Computed values

crystal; space group; case; theory; remark; result; observed
Sn1 Zn1 Zr2; I4/mmm; -; HSE06; -; ΔH_f -0.44 eV atom⁻¹; -
Sr1 Te2; C2/c; -; PBEsol; -; volume 35.0 A^3/atom; -
Al2 Se2 Te1; I4₁md; at 8 GPa; OFR2; -; volume 23.0 A^3/atom; -
Ga1 In1 S1 Te2; Cc; (001) plane strained biaxially by -1.5%, remaining dimensions unchanged; PBEsol; -; frequency of the lowest Γ-point optical mode (negative values denote imaginary frequencies) 34.90 1/cm; -
Cd1 La1 Mg1 Zn2; I-4m2; in the unit cell of MgLaZn₂In; HISS; -; density of states N(E) averaged over approximately E_F ± 0.2 eV 0.700 states/eV per atom; -
cotunnite HfO2; Pnma; -2% uniaxial strain along [010]; r²SCAN; -; "frequency of the lowest Γ-point optical mode (negative values denote imaginary frequencies) 88.49 1/cm; average ε_∞ 5.332; static refractive index n(0) averaged over directions 2.309"; unstrained HfO2 (phase not stated): electronic permittivity 4 (from refractive index squared), refractive index 1.95 (infrared)
Ca2 Sb2 Sn1; Immm; -; HSE06; -; ΔH_f -0.73 eV atom⁻¹; -
Br1 Ca2 P1; R-3m; -; PET-OMAD-S (machine-learned potential); -; "modulus of rigidity (Hill average) 23.12 GPa; Young's modulus (Voigt–Reuss–Hill average) 57.26 GPa; C11 77.61 GPa; C12 22.45 GPa; C13 18.68 GPa; C33 57.20 GPa"; -
C1 Si1 Ti2; P4/mmm; -; r²SCAN; -; volume 13.3 A^3/atom; -
Nb2AuC; R-3m; -; HSE06; -; volume 14.9 A^3/atom; -
Hf2 Sn1; I4/mcm; -; HSE06; -; ΔH_f -0.37 eV atom⁻¹; -
As1 Au1 Mg1; P6₃mc; -; MS-B86bl; -; density of states N(E) averaged over approximately E_F ± 0.2 eV 0.203 states/eV per atom; -
MgHg3S2SeTe; Cm; -; PBEsol; -; "isotropic aggregate V_S 1.417 km s⁻¹; Debye characteristic temperature from elastic data 157.1 K"; -
Ag1 O2 Sb1; C2/c; in the unit cell of NaSbO₂; PBEsol; without LO-TO splitting; highest-frequency Γ mode without LO–TO splitting 555 1/cm; -
Au1 Cu1 Rb2 Se2; C2/m; uniaxial ε_[001] = +2%, ε_⊥ = 0; HISS; -; computed VBM–CBM gap 2.70 eV; -
RuPt5Al6; C2/m; -; MACE-MPA-0 (machine-learned potential); -; incompressibility 188 GPa; -
ZrNi2Ag3; P6/mmm; -; PBEsol; -; frequency of the lowest Γ-point optical mode (negative values denote imaginary frequencies) -76.85 1/cm; -
A15 iron; -; -; r2SCAN+rVV10; -; "density of states N(E) averaged over approximately E_F ± 0.2 eV 0.759 states/eV per atom; spin polarisation of the electronic states near the Fermi level -66.89 %; maximum local spin moment 2.809 μB"; Fe (γ (fcc)): ordered moment 0.7 μB (for Fe, precipitates in fcc copper, 1.5-4.6 K, neutron diffraction)
Ag3 Bi1 K3 P1; R3m; -; r²SCAN; -; volume 29.4 A^3/atom; -
ordered Mg₀.₇₅Zn₀.₂₅O; C2/m; +1.5% biaxial strain parallel to (100); r²SCAN; -; "average κ_L at 300 K 12.55 W/m·K; direction-averaged lattice contribution to the thermal conductivity at 300 K with every element isotopically pure 12.95 W/m·K"; -
Ag1 Ga1 Mg2 Te4; I-42m; -; PBEsol; -; computed smallest direct gap 1.182 eV; -
Cu3 W1; P6₃/mmc; -; vdW-DF3-opt2; -; volume 12.6 A^3/atom; -
Mg2 O8 V3; P6₃mc; -; HSE06; -; total magnetic moment per atom 0.23 μ_B/atom; -
Au1 Bi1 O2; C2/m; -; HSE06; -; "calculated density 9.831 g/cm^3; average nearest-neighbor distance 2.041 Å; unit-cell edge length a 12.16 Å; lattice constant b 3.602 Å; unit-cell edge length c 6.850 Å; ∠(a, c) of the conventional cell 99.54 degrees"; -
L12 trinickel aluminide; -; -0.8% biaxial strain parallel to (001); HSE06; -; volume 11.0 A^3/atom; -
As2 O8 Sc1 Y1; I-4m2; -; PBEsol; -; "C33 335.5 GPa; C44 69.79 GPa; ν (Hill average) 0.307; longitudinal wave speed c_L in a polycrystal 6.988 km s⁻¹; isotropic aggregate V_S 3.686 km s⁻¹; Debye characteristic temperature from elastic data 531.7 K"; -
cubic perovskite calcium zirconate; -; -; HSE06; -; computed smallest direct gap 5.337 eV; -
O1 Sc3; P6₃22; -; HSE06; -; computed VBM–CBM gap 0.00 eV; -
C1 Ge5 Si2; Cmm2; at 12 GPa; r²SCAN; without LO-TO splitting; highest-frequency Γ mode without LO–TO splitting 678 1/cm; -
Bi1 Br1 Ca1 S2; C2/m; +3% biaxial strain parallel to (010); PBEsol; -; volume 27.7 A^3/atom; -
Al6TeSe5; C2/m; -; r²SCAN; -; "average bond length from Te to its 6 closest atoms 2.841 Å; average bond length from Se to its 6 closest atoms 2.746 Å"; -
F5 Na1 O1 Rb2 Ti1; I4mm; -; r²SCAN; doubtful; hole eff. mass (directional harmonic avg.) 4.005 m_e; -